{"formula": "surface-hydroxylated bixbyite-structured In2O3(111) bearing 3.4 bridge-bonded OH per nm²", "case": "N atom (in C6H6N; bonded to H and C, and to In of the surface) of the adsorbed product of the step OH* + aniline → NHPh* + H2O, at a coverage of 0.56/nm²", "xc": "r²SCAN on r²SCAN+rVV10 geometries", "remark": "the product may have lower forms", "ground-state partial charge on N from Bader analysis [e]": -1.33, "net Bader charge of the core-ionized nitrogen atom, core-hole charge included [e]": -1.24, "Bader electrons gained by the adsorbate upon core-hole creation (overestimates the charge transfer)": 0.28}
{"formula": "β-Ga2O3", "sg": "C2/m", "case": "Li on Ga's site next to N on O's site, in its lowest form at each charge", "xc": "HSE06", "remark": "the supercell may bias an open shell's anisotropy; not checked against measurements", "formation enthalpy change ΔH_f of the defect (q = +1, E_F = E_VBM) at -1.5% hydrostatic volumetric strain [meV]": 99, "formation enthalpy change ΔH_f of the defect (q = +1, E_F = E_VBM) at +1.5% hydrostatic volumetric strain [meV]": -116, "formation energy at -2% (001) biaxial strain relative to the unstrained crystal, charge state +1, Fermi level at the valence band maximum [meV]": 74, "formation energy at +2% (001) biaxial strain relative to the unstrained crystal, charge state +1, Fermi level at the valence band maximum [meV]": -156, "formation energy change ΔE_form at the VBM for defect charge +1 (uniaxial stress ∥ [100], -1% strain) [meV]": 23, "formation energy change ΔE_form at the VBM for defect charge +1 (uniaxial stress ∥ [100], +1% strain) [meV]": -33}
{"formula": "Ga–As bond scission in Ga(OH)2(H2O)-AsH2, a molecular model of GaAs, via acidic hydrolysis with H3O⁺ in water", "case": "reactants plus 3 explicit H2O, etchant conc. 1 M, hydrolysis route", "xc": "DLPNO-CCSD(T)/CBS//B3LYP-D4 plus ωB97M-V/SMD solvation", "remark": "this method missed its lab check; includes the metal's uptake of water; the metal may hold too few waters", "relative Gibbs energy of the pre-reactive complex (25 °C, separated reactants as zero) [kJ/mol]": -6.9, "Gibbs free energy of the first transition state (H transfer) relative to the separated reactants at 25 °C [kJ/mol]": 71.8, "ΔG(intermediate) vs. separated reactants (bond intact, no new ligand on the metal except H2O, 25 °C) [kJ/mol]": 21.7, "Gibbs energy ΔG of the post-reactive complex relative to the reactants at infinite separation (25 °C) [kJ/mol]": 10.4}
{"formula": "O loss from COCl2⁺ to give CCl2⁺ in the gas phase", "xc": "ωB97M-V//ωB97X-D3(BJ)", "remark": "not checked against measurements", "0 K dissociation energy [eV]": 4.95}
{"formula": "amorphous In-Ga-Zn oxide (In:Ga:Zn = 1:1:4)", "case": "O atom (neighbours Ga at 1.91 Å (which has 4 O), Ga at 1.91 Å (4 O), Zn at 2.08 Å (4 O), In at 2.31 Å (5 O)), defect-free, quenched sample 2", "xc": "LAK ΔSCF on r²SCAN geometries", "remark": "not checked against measurements; a learned potential made the glass", "oxygen 1s core-level binding energy minus its mean value in the film without defects [eV]": 0.85}
{"formula": "gas-phase dissociative ionization e⁻ + TaF5(py) → TaF4(py)⁺ + F + 2 e⁻", "case": "py: pyridine", "xc": "PBE0-D3(BJ)//ωB97X-D3(BJ)", "remark": "not checked against measurements", "reaction threshold energy from thermochemistry at 0 K [eV]": 12.13}
{"formula": "unimolecular decomposition WClBr3⁻ → Cl⁻ + WBr3 in vacuum", "xc": "ωB97M-V//ωB97X-D3(BJ)", "remark": "not checked against measurements", "0 K dissociation energy [eV]": 2.69}
{"formula": "isolated neutral C–Co diatomic system", "case": "lowest-energy spin-unrestricted solution found", "xc": "scalar-relativistic r²SCAN", "excess of α over β electrons at an interatomic distance of 0.35 Å": 3, "excess of α over β electrons at an interatomic distance of 0.4 Å": 3, "excess of α over β electrons at an interatomic distance of 0.45 Å": 3, "excess of α over β electrons at an interatomic distance of 0.5 Å": 3, "excess of α over β electrons at an interatomic distance of 0.6 Å": 1, "excess of α over β electrons at an interatomic distance of 0.7 Å": 1}
{"formula": "tetragonal (P42/nmc) HfO2 with Be on 3.12% of the cation sites and compensating vacancies on 1.56% of the O sites", "case": "clamped to the polar phase's (001) plane at -2% biaxial strain, in its own lowest orientation, one quasi-random Hf31BeO63 cell", "xc": "r²SCAN+rVV10", "remark": "the tetragonal cell is distorted, and is tetragonal only on average", "cell volume per cation [Å³]": 32.25, "mean of the two in-plane normal stresses (positive in tension) [GPa]": -7.7}
{"formula": "SiH2I2 adsorbed on hydroxylated wurtzite ZnO(10-10), with 3.0 terminal OH, 3.0 bridging OH and 3.0 H2O per nm²", "case": "coverage 0.75 per nm², intact", "xc": "RPBE-D3//r²SCAN+rVV10", "remark": "not checked against measurements; at best metastable, as a reacted form is lower in r2SCAN+rVV10", "E_ads (negative for stable adsorption) [eV]": -1.03}
{"formula": "Ca-substituted polar orthorhombic Hf0.5Zr0.5O2 with Ca on 6.25% of cation sites and 3.12% of the O sites vacant to compensate it", "case": "(111) layer strained biaxially by +2%, random alloy modelled by a single Hf15Zr15Ca2O62 SQS, no domain walls, long axis as 1 and polarization direction as 3, fluorite taken as the nonpolar reference", "xc": "PBEsol", "remark": "not checked against measurements", "elastic modulus C11 [GPa]": 270, "elastic modulus C22 [GPa]": 347, "elastic modulus C33 [GPa]": 354, "elastic modulus C23 [GPa]": 115, "elastic modulus C13 [GPa]": 86, "elastic modulus C12 [GPa]": 110}
{"formula": "an isolated pair of neutral Na and As atoms", "case": "lowest electronic state found, head-on collision, by centre-of-mass energy", "xc": "scalar-relativistic LDA", "remark": "not checked against measurements", "distance of closest approach r_0 at E = 1000 eV [Å]": 0.4474, "distance of closest approach r_0 at E = 3000 eV [Å]": 0.2953}
{"formula": "NaCl-type YS", "case": "DFT-r2SCAN optimised crystal structure", "xc": "r²SCAN + Boltzmann transport with a constant mean free path", "remark": "this method missed its lab check", "effective carrier density derived from the magnitude of the averaged Hall coefficient at 295 K [×10²² cm⁻³]": 2.98, "295 K Hall mobility per nm of MFP [cm2/V·s]": 2.10}
{"formula": "reaction CO* → C* + O* on Al-terminated θ-CuAl2(001)", "xc": "optB88-vdW//rev-vdW-DF2", "remark": "not checked against measurements", "Δ_rE for separately adsorbed species [eV]": -2.22}
{"formula": "the gas-phase reaction Al(CH3)2Cl → Al(CH2)Cl + CH4", "xc": "PBE0-D3(BJ)", "remark": "the same calculation in ωB97M-V missed its lab check on main-group barriers", "Eyring activation enthalpy at 298 K (single step) [kJ/mol]": 325.6, "activation entropy at 298 K and 1 bar (one step) [J/(mol K)]": -15}
{"formula": "hydrogenated amorphous silicon carbonitride (a-SiCN:H, 39 at.% H, Si36N22C28H54 cell)", "case": "reaction Si-H + HBr → Si-Br + H2 of one molecule with one Si-H bond, H bound to 1 Si is displaced from Si with 1 H and 3 N ligands, at a single representative 1.47 Å bond", "xc": "r²SCAN on r²SCAN+rVV10 geometries", "remark": "not checked against measurements; the glass is a bond-switching model", "pre-reactive complex energy relative to the separated reactants (free molecule and empty glass) [eV]": -0.26}
{"formula": "Si(100)-(2×1):H, one H per surface dimer atom", "case": "reaction Si-H* + Hf(MeCp)2Me(OMe) → Si-Hf(MeCp)2(OMe)* + CH4 (ligand exchange on a hydrogen-ended surface), A = 1.18 nm² per surface cell", "xc": "HSE06-D3(BJ)//r²SCAN+rVV10", "remark": "not checked against measurements", "E_a from the adsorbed state [eV]": 1.27, "transition state energy with respect to the isolated reactants [eV]": 0.45, "ΔE‡_rev (adsorbed products) [eV]": 1.36}
{"formula": "Ni-terminated δ-Ni2Si(100) with C substituted for one Si atom 0.6 Å below the surface", "case": "lattice parameters b < a < c", "xc": "rev-vdW-DF2", "remark": "this method missed its lab check on pure metals", "energy of the impurity at this site relative to the same kind of site 3.5 Å deep (negative means more stable here) [eV]": -0.58}
{"formula": "amorphous phase of In-Ga-Zn-O with 4:2:3 cation stoichiometry", "case": "O atom (bonded to 2 In, 1 Ga and 1 Zn at 1.93 to 2.18 Å), quenched sample no. 6, free of defects", "xc": "r²SCAN with semicore states", "remark": "such values missed their lab check; a learned potential made the glass", "¹⁷O NMR quadrupolar coupling parameter C_Q [MHz]": 3.32}
{"formula": "bare Mo(110)", "case": "reaction PhSH → SPh* + H* (by S-H scission; PhSH = benzenethiol), 1.12 nm² cell, gas at 10 Pa", "xc": "transition-state theory on r²SCAN+rVV10", "remark": "this method missed its lab check on sticking probabilities; an upper limit; no saddle was found", "base-10 logarithm of the per-site net rate in s⁻¹ at 150 °C, assuming no competing reactions": 4.4, "base-10 logarithm of the per-site net rate in s⁻¹ at 250 °C, assuming no competing reactions": 4.3, "base-10 logarithm of the per-site net rate in s⁻¹ at 350 °C, assuming no competing reactions": 4.3, "base-10 logarithm of the per-site net rate in s⁻¹ at 450 °C, assuming no competing reactions": 4.3}
{"formula": "amorphous In-Ga-Zn oxide (In:Ga:Zn = 1:2:1)", "case": "In atom (bonded to 5 O; 3.61 Å from the defect) at an O vacancy (charge +2; the missing O was bonded to 2 Ga and 1 Zn; nearest metals Zn at 2.2 Å, Ga at 2.3 Å, Ga at 2.6 Å, Zn at 3.3 Å and Zn at 3.5 Å)", "xc": "LAK on r²SCAN geometries", "remark": "such values missed their lab check, which had only other elements; a learned potential made the glass", "QCC C_Q for In-115 [MHz]": 306}
{"formula": "GeSi3", "sg": "#115", "case": "substitutional Ag on the Ge site, alloy with ordered site occupancies", "xc": "r²SCAN", "remark": "this charge state isn't settled; may be far off, from a poor partition", "QTAIM charge of the Ag atom with the defect in the +1 charge state [e]": -0.44, "QTAIM charge of the Ag atom with the defect in the -1 charge state [e]": -0.54}
{"formula": "hydroxylated (-111) face of monoclinic-phase HfO2 bearing 2.3 terminal and 2.3 bridging OH groups per square nanometer", "case": "surface O atom (bonded to Hf, and to Hf of the adsorbate; accepting an H bond from O; level with the adsorbate-free surface's top heavy atom) beside the adsorbed product of the step O-Hf(OMe)3* + H2O → O-Hf(OH)(OMe)2* + MeOH (earlier: Hf(OMe)4 monomer binds at O-H and loses OMe as MeOH), at a coverage of 0.76/nm²", "xc": "r²SCAN on r²SCAN+rVV10 geometries", "remark": "the product may have lower forms", "ground-state partial charge on O from Bader analysis [e]": -1.25, "net Bader charge of the core-ionized oxygen atom, core-hole charge included [e]": -0.74}
{"formula": "gaseous [(CuI)2]⁻", "case": "doublet, rearranged, anion of: copper monoiodide dimer", "xc": "ωB97X-D3(BJ)", "Cu–Cu separation [Å]": 2.582, "shortest copper–iodine distance [Å]": 2.434}
{"formula": "InGaZnO4", "sg": "P2/m", "case": "vacancy of Ga next to interstitial H, with its cations ordered, in its lowest form at each charge", "xc": "HSE06", "remark": "not checked against measurements", "lowest principal value of the defect elastic dipole, q = -2, Fermi energy at the valence-band maximum (expansion positive) [eV]": -2.1, "second-largest principal value of the elastic dipole tensor P_ij at q = -2 with the Fermi level at the valence band edge (positive sign for expansion) [eV]": 4.7, "largest principal elastic dipole component, q = -2, Fermi level referenced to and set at the VBM (positive sign for lattice dilation) [eV]": 9.4}
{"formula": "isolated neutral H–Te diatomic system", "case": "lowest-energy spin-unrestricted solution found", "xc": "scalar-relativistic r²SCAN", "excess of α over β electrons at an interatomic distance of 0.05 Å": 1, "excess of α over β electrons at an interatomic distance of 0.07 Å": 1, "excess of α over β electrons at an interatomic distance of 0.1 Å": 1, "excess of α over β electrons at an interatomic distance of 0.125 Å": 1, "excess of α over β electrons at an interatomic distance of 0.15 Å": 1, "excess of α over β electrons at an interatomic distance of 0.2 Å": 1}
{"formula": "gas-phase reactant complex for MoOF4 + SiH(NH2)3 → MoH(OSi(NH2)3)F4", "case": "singlet; second reactant: a molecular model of a hydride on nitride; surface modeled: silicon nitride", "xc": "PW6B95-D3(BJ)//ωB97X-D3(BJ)", "remark": "not checked against measurements", "enthalpy change from the free reactants at 298 K [kJ/mol]": -60.0}
{"formula": "4H-SiC", "sg": "P63mc", "case": "Al on Si's site next to a vacancy of C, 4H polytype, charge 0, spin 1/2, on the hexagonal site of C and the quasi-cubic site of Si, about Cs symmetry, nucleus: C with 4 Si at 1.87 to 1.89 Å, 4.88 Å from the atom with the most spin, mean of 2 alike", "xc": "DD-PBE0 on HSE06 geometries", "isotropic HFCC for ¹³C [MHz]": 18.8, "¹³C anisotropic hyperfine parameter b (A∥ = a + 2b) [MHz]": 2.60, "Voronoi atomic spin population ρ [electrons]": 0.029}
{"formula": "the gas-phase dissociation AsO2Br⁺ → AsO2 + Br⁺", "xc": "ωB97M-V//ωB97X-D3(BJ)", "remark": "not checked against measurements", "0 K dissociation energy [eV]": 2.44}
{"formula": "hcp Ru(0001) / 7 atomic planes of N-terminated WC-type TaN(0001) / hcp Ru(0001) junction", "case": "layers given from bottom to top, coincidence supercell of 16:13:16 surface cells, strain ≤ 1.4%, close-packed directions rotated by 14° then 14° from one crystal to the next", "xc": "r²SCAN + Landauer transport", "remark": "this method missed its lab check on sharp joins of pure metals; an idealized interface", "resistance-area product [fΩ m²]": 9.84, "average probability of electron reflection [%]": 94.3, "G/A (Landauer) [×10¹⁵ S/m²]": 0.09585}
{"formula": "Ag(111) with a terrace Br density of 0.9 per nm²", "case": "etch step *Ag + *Br → AgBr(g) (the Ag is an adatom, and takes Br from the terrace), surface area of 1.15 nm² per cell", "xc": "RPBE//r²SCAN+rVV10", "remark": "not checked against measurements", "ΔE to the separated products [eV]": 1.11, "energy change of the surface reaction up to the adsorbed products, without desorption [eV]": 0.01, "desorption energy of the volatile product [eV]": 1.10}
{"formula": "hydroxylated α-Al2O3 (0001) facet with bridge-bonded OH at a surface concentration of 15.3/nm²", "case": "surface O atom (bonded to H and 2 Al, and to S of the adsorbate; donating 2 H bonds to O; level with the adsorbate-free surface's top heavy atom) beside adsorbed atomic S, at a coverage of 0.73/nm²", "xc": "HSE06 ΔSCF on r²SCAN+rVV10 geometries", "remark": "its lab check passed, but had no case like this", "O 1s binding energy (referenced to the vacuum level of the adsorbate-free surface, calibrated to one measured line) [eV]": 537.27, "O 1s binding energy shift relative to the substrate peak [eV]": 3.11}